* KFe6GeTe2Se6 (Imm2): DFT-r2SCAN atomic volume 25 Å^3/atom
* Ba2HfNbO6 (Fm-3m): r2SCAN+rVV10 formation energy per atom -3.4 eV atom⁻¹
* CsGa3Se5 (P2_1/c): r2SCAN+rVV10 total magnetic moment per atom 0.0 μB/atom
* Y3S4 (I-43d): DFT-r2SCAN formation energy per atom -2.3 eV atom⁻¹
* Sr3W2O9 (C2/c): r2SCANh, of the electrons alone, at long wavelengths refractive index anisotropy (Δn) 0.111, real part of the refractive index 2.027
* Ti3GeO (Cmcm): DFT-r2SCAN ρ_calc 5.79 g/cc, energy of cohesion 5.70 eV atom⁻¹, DOS at the Fermi level 0.462 per eV per atom
* KBa2SrTi2Ta2O12 (P-4m2): DFT-r2SCAN ρ_calc 6.80 g/cc, energy relative to competing phases 3 meV/atom, energy of cohesion 6.57 eV atom⁻¹, DOS at the Fermi level 0.21 per eV per atom
* Ta9Ir8AuIn2Sn7 (I-4m2): DFT-r2SCAN total magnetic moment per atom 0.0 μB/atom